At the r²SCAN ΔSCF level, the beryllium-sulfur pair (Be$_\text{Ga}$–S$_\text{O}$) in monoclinic Ga$_{2}$O$_{3}$ (charge +3, on the O site with 4 Ga at 1.87 to 2.07 Å and the Ga site with 6 O at 1.94 to 2.07 Å, atom: O with 1 S at 1.59 Å and 1 Ga at 1.92 Å, 1.6 Å from the defect) (remark: such values missed their lab check) shows an O 1s BE shift referenced to the same crystallographic site in the pristine host of 2.94 eV, an O 1s core-level binding energy shift relative to the average over O sites in the perfect crystal of 2.72 eV, an initial-state contribution to the O 1s core-level shift relative to the same site in the perfect crystal of 2.87 eV and a ΔE$_{B}$(O 1s) due to final-state effects (vs. the same site in the pristine host) of 0.07 eV.
At the HSE06 + one-dimensional multiphonon theory level, Y on Si's site in 4H-SiC in P63mc (on the quasi-cubic site of Si, net spin 0 μB at charge +1 and 1 μB at charge 0) (remark: the spin is unsure; may be a broken-symmetry spin state; the carrier changes its orbital on the way; from an extrapolated curve; such values missed their lab check badly, and real capture can be far faster) shows a direct MPE hole capture cross section at 300 K (initial charge 0) of 2.3e-15 cm², a direct MPE hole capture cross section at 150 K (initial charge 0) of 2.5e-15 cm², a direct MPE hole capture cross section at 450 K (initial charge 0) of 2.1e-15 cm², a hole trapping coefficient at 300 K via direct multiphonon emission, trap charge state 0 prior to capture of 2.1e-08 cm³/s and a thermal activation energy of σ$_{p}$ near 300 K, hole capture by the defect in charge state 0 of 0.00 eV.
According to r²SCAN molecular dynamics, the recoil ejection of SiO from the surface of Si$_{0.5}$Ge$_{0.5}$(100)-(2×1) with one H per dimer atom plus 0.8 additional O per nm² (kick along the outward normal to the group SiO as a whole with ligands that it shared with its neighbours, which has 3 Si-Ge and 1 O-Si bonds to the surface and whose Si lies 2.83 Å below the highest atom, 1.22 nm² cell at 0 K, one trajectory after a recoil of 10.31 eV) has a height gain of the SiO after 8.09 fs of 0.53 Å, a height gain of the SiO after 16.82 fs of 1.03 Å, a height gain of the SiO after 27.3 fs of 1.52 Å, a height gain of the SiO after 40.8 fs of 2.04 Å, a height gain of the SiO after 54.3 fs of 2.51 Å and a height gain of the SiO after 70.8 fs of 3.03 Å.
According to RPBE on r²SCAN+rVV10 geometries, a shorted capacitor of wurtzite Zn0.67Mg0.33O (0001) between Rh(111) electrodes (8 cation planes thick, ordered alloy with zigzag chains of the rarer cation, fcc Rh strained to fit the film, abrupt single-domain model) (remark: the same calculation in r2SCAN+rVV10 missed its lab check; a band edge is near the Fermi level in r2SCAN+rVV10, so carriers may spill into the film; includes any change in the interface's bonding) has an electron barrier change ΔΦ$_{n}$ upon polarization switching (away from the electrode minus toward it) of -0.56 eV.
At the DD-r²SCAN level, a nitrogen-on-oxygen antisite in Si$_{2}$N$_{2}$O in Cmc2$_{1}$, no. 36 (net spin 2 μB at charge +1 and 1 μB at charge 0, in a metastable form at charge 0) (remark: the carrier changes its orbital on the way; from an extrapolated curve; such barriers missed their lab check, and real ones can be far lower) shows a classical activation energy for hole capture at charge 0, from the CC diagram of 0.00 eV.
According to rev-vdW-DF2, the reaction Ru(Me-amd)2(CO)2* → Ru(CH3NC(CH3)NCH2)(Me-amd)(CO)2* + H* on Ru(0001) precovered with 5.0 CH3 per nm² (1.59 nm² cell, Me-amd: N,N'-dimethylacetamidinate) (remark: this method missed its lab check on clean surfaces' barriers) has a forward activation barrier from the adsorbed reactant of 0.60 eV.
At the RPBE level, a Ga dangling bond back-bonded to three N atoms near the interface of SiO$_{2}$ on the polar faces of Al$_{0.25}$Ga$_{0.75}$N (0.6 Å into the Al0.25Ga0.75N from interface 1, the metal face, (0001), of Al0.25Ga0.75N against SiO2, total charge 0, reaction: among the atoms of Ga-H + HF, a step that breaks Ga-H and O-H and forms Al-F, Ga-O, Ga-O and H-H) (remark: one path at one site in one model; a more direct path may be much lower; may include a change elsewhere in the stack; more than one step, with one saddle converged; not checked against measurements) shows a forward activation energy of 0.84 eV and an energy of the transition state relative to the final state of 0.50 eV.
According to r²SCAN on HSE06 geometries, a molybdenum dopant on an indium site in bixbyite In$_{2}$O$_{3}$ (charge +1, spin 1, on the In site with 6 O at a mean 2.19 Å, about C2 symmetry, nucleus: In with 6 O at 2.17 to 2.26 Å, 3.82 Å from the atom with the most spin, mean of 2 alike) (remark: the isotropic part lacks core polarization) has a ¹¹⁵In isotropic hyperfine constant of 24.1 MHz and a ¹¹⁵In anisotropic HF coupling A$_{aniso}$ (A∥ = A$_{iso}$ + 2A_aniso) of 0.75 MHz.
According to HSE, the boron-hydrogen pair (B$_\text{N}$–H$_\text{i}$) in h-BN in P6$_{3}$/mmc, no. 194 (at the measured lattice, charge 0, spin 1/2, about Cs symmetry, nucleus: B with 1 H at 1.38 Å, 2 N at 1.43 Å and 1 B at 1.69 Å, 1.69 Å from the atom with the most spin) (remark: in a test radical the isotropic part was over 25% off the all-electron value) has a boron-11 hyperfine tensor eigenvalue closest to zero of 101 MHz, an intermediate-magnitude principal value of the ¹¹B hyperfine tensor of 101 MHz, a largest-magnitude principal value of the ¹¹B hyperfine tensor of 162 MHz and a core-polarization contribution to the ¹¹B isotropic hyperfine coupling constant of -19.6 MHz.
At the HISS level, N-decorated O vacancy near the interface of amorphous ZrO$_{2}$ on amorphous SiO$_{2}$ (0.3 Å into the amorphous ZrO2 from interface 1) (remark: one site in one model; shallow levels aren't counted; the passivant doesn't stay bonded at the defect; the defect moves or rebonds away from this site; includes a wider rearrangement of the stack; a more oxidized form may be more stable; a charge that is stable in HSE06 wasn't tried in r2SCAN) shows a stable charge state at the VBM of amorphous ZrO$_{2}$ of 5 e and a charge state of lowest formation energy at the conduction band minimum of amorphous ZrO$_{2}$ of -1 e.
According to RPBE ΔSCF on r²SCAN+rVV10 geometries, a Cl atom (bonded to W; Cl-W 2.29 Å) of intact adsorbed WCl5 on Mo(110) with half a monolayer of O adsorbed at three-fold hollows in a (2×1) pattern (coverage 0.89 per nm²) (remark: not checked against measurements; partly dissociated, with a bond stretched by over 18%; at best metastable, as a reacted form is lower; may include a change of magnetic state) has a Cl 2p3/2 BE shift (after adding the work function of the surface without adsorbates, reference: Cl attached to H in HCl vapor) of -4.48 eV.
According to TASK, an O-decorated As vacancy near the Al$_{2}$O$_{3}$ interface on the As-terminated In$_{0.5}$Ga$_{0.5}$As(001) surface (1.1 Å into the In0.5Ga0.5As from interface 1, the upper As-terminated (001) face of In0.5Ga0.5As against Al2O3) (remark: one site in one model; a metastable level in HSE06; includes a wider rearrangement of the stack; the same calculation in HSE06 missed its lab check) has a trap energy E$_{T}$ − E$_{V}$ for the 0/-1 transition, with respect to the In$_{0.5}$Ga$_{0.5}$As valence band of 0.14 eV.
According to PBEsol ΔSCF on r²SCAN geometries, the nitrogen-zirconium pair (N$_\text{O}$–Zr$_\text{Sc}$) in cubic Sc$_{2}$O$_{3}$ (charge 0, on the Sc site with 6 O at 2.08 to 2.16 Å, atom: O with 1 Zr at 2.09 Å and 3 Sc at 2.13 to 2.20 Å, 2.1 Å from the defect) (remark: such values missed their lab check) has a change in oxygen 1s binding energy from its perfect-crystal value of 0.25 eV.
According to optB86b-vdW on r²SCAN geometries, an interstitial antimony atom in NbN in P$\bar{6}$m2, no. 187 (remark: not checked against measurements; it pushes an atom of N off its site) has a solution energy of Sb relative to bulk Sb of 13.23 eV.
According to r²SCAN+rVV10 + harmonic transition-state theory on rescaled rev-vdW-DF2 geometries and vibrations, inward diffusion of F at the Si-terminated C49-TiSi2(021) surface (axes a < c < b, 1.2 F atoms/nm², from its most stable site on the surface to that up to 2.37 Å deep) (remark: not checked against measurements; the real surface would probably be partly covered by its own adatoms) has a log₁₀[k(200 °C)/s⁻¹] of -23.4, a log₁₀[k(300 °C)/s⁻¹] of -17.1 and a log₁₀[k(400 °C)/s⁻¹] of -12.7.
According to r²SCAN, an In atom (bonded to 5 O; to 4 O without the defect; 3.46 Å from the defect) at an O vacancy holding one H (charge -1; as H on metal; the missing O was bonded to 3 In and 1 Zn; nearest metals Zn at 2.1 Å, In at 2.3 Å, In at 2.5 Å, In at 2.5 Å and In at 2.8 Å) in InGaZnO$_{4}$ (amorphous, low density, 5.53 g/cm³) (remark: not checked against measurements; a learned potential made the glass; it may ionize in a larger cell; metals trap two of the electrons, and in HSE06 such forms are almost never as stable as charge +1; without the cell's charged background, about 0.2 eV higher per unit of positive charge; with the core hole its sign may differ) has an initial-state In 1s binding energy relative to the average for indium in the defect-free film of 0.13 eV and an initial-state In 1s core-level binding energy shift relative to the same atom in the defect-free structure of -0.04 eV.
At the r²SCAN with a full core hole level, an O atom (neighbours In at 2.10 Å (which has 6 O), In at 2.19 Å (6 O), In at 2.34 Å (6 O), In at 2.38 Å (6 O)) in indium gallium oxide (amorphous, 2 In per 1 Ga) (defect-free, quenched sample 7, 1 eV broadening, energy scale calibrated to ZnO's measured peak) (remark: not checked against measurements; a learned potential made the glass) shows an oxygen K-edge photoabsorption cross section at peak 1 of 3 of 1.17 Mb, a σ$_{peak}$ (O K-edge, 2nd of 3 peaks) of 0.80 Mb and an absolute height of the 3rd of 3 oxygen K-edge absorption peaks of 0.64 Mb.
At the LAK on r²SCAN geometries level, an O atom (bonded to 2 In and 2 Zn at 1.93 to 2.24 Å) in indium zinc oxide (amorphous, 1 In per 3 Zn) (defect-free, quenched sample 6) (remark: such values missed their lab check; a learned potential made the glass) shows a ¹⁷O quadrupole coupling C_Q (eQV_zz/h) of 1.02 MHz.
At the RPBE on r²SCAN geometries level, interstitial Be in amorphous Ru$_{50}$Zr$_{50}$ (relaxed from the largest voids, mean over sites) (remark: not checked against measurements; a learned potential made the glass) shows a solution energy referenced to bulk Be of -0.58 eV.
At the r²SCAN with semicore states level, an O atom (bonded to 2 Ga and 1 Zn at 1.79 to 1.97 Å) in non-crystalline In–Ga–Zn oxide with [In]:[Ga]:[Zn] = 1:4:1 (defect-free, quenched sample 6) (remark: such values missed their lab check; a learned potential made the glass; the sign means little, as η is near 1) shows a ¹⁷O quadrupole coupling C_Q (eQV_zz/h) of 3.90 MHz.
According to detailed balance with unit sticking on RPBE//rev-vdW-DF2, CH$_{2}$CNH on Al/Cu-terminated η2-CuAl(001) (axis setting b < c < a) (remark: the same calculation in rev-vdW-DF2 missed its lab check on binding energies) has a log₁₀ of the desorption rate coefficient in s⁻¹ at 200 °C of -1.9, a log₁₀ of the desorption rate coefficient in s⁻¹ at 300 °C of 1.6 and a log₁₀ of the desorption rate coefficient in s⁻¹ at 400 °C of 4.1.
According to harmonic transition-state theory on r²SCAN+rVV10//rev-vdW-DF2, the reaction Ir(cod)(Cp)* → Ir(cyclo[CCHCHCHCH])(cod)* + H* on Ir(211) precovered with 5.5 H per nm² (1.82 nm² cell, cod: 1,5-cyclooctadiene) (remark: the same calculation in rev-vdW-DF2 missed its lab check on clean surfaces' barriers; an adsorbate's ring lies on the surface, and has nearly left its metal; the barrier may be far too high, as the path may not begin at the reactant's lowest pose; may be too fast, as any rise to the separated fragments isn't counted) has a lg(k$_{fwd}$/s⁻¹) at 200 °C of 10.0, a lg(k$_{fwd}$/s⁻¹) at 300 °C of 10.4 and a lg(k$_{fwd}$/s⁻¹) at 400 °C of 10.8.
At the r²SCAN on r²SCAN+rVV10 geometries level, a free-standing (111) film of 6 cation layers cut from polar orthorhombic (Pca21) HfO2 (polar axis c, with 1 × (OH⁻ added on the positive face and H⁺ added on the negative face), doped with 2 La for Hf and 1 O vacancy per 45 Å² cell, dopants in the outermost cation layer at the polarization's negative face) (remark: the same calculation in r2SCAN+rVV10 missed its lab check; includes a lasting rearrangement of the host) shows a relative energy of La at this site vs. the film center (negative if more stable here) of -1.099 eV per La.
According to GGA-PBEsol, Sb/Al(100), single adatom at a close-packed step has an energy at the lower step edge relative to the terrace of -0.063 eV.